Computed values

formula & space group & system & theory & remark & μe,⊥(300 K) along the strain-plane normal [cm²/(V s)] & μp normal to the strained plane at 300 K [cm²/(V s)] \\
\hline
ordered In₀.₇₅Ga₀.₂₅N & I4̄2m, no. 121 & (001) biaxial strain, ε = +1% & PBEsol on HSE06 bands + SOC & doubtful & 3555 & 62.33 \\